DFT results

According to DFT (r2SCAN), a Ge-on-Zr substitution in monoclinic ZrO$_{2}$ in P2$_{1}$/c (neutral charge state) has a d(Ge–O) to the closest O atom of 1.87 angstrom, a spring constant for stretching between germanium and the closest oxygen atom of 8.7 eV/Å², a d(Ge–O) for the 2nd closest O atom of 1.91 angstrom, a Ge–O stretching force constant for the 2nd nearest O atom of 5.3 eV/Å², a d(Ge–O) for the 3rd nearest O atom of 1.94 angstrom and a Ge–O bond-stretching force constant k (3rd closest O atom) of 4.2 eV/Å².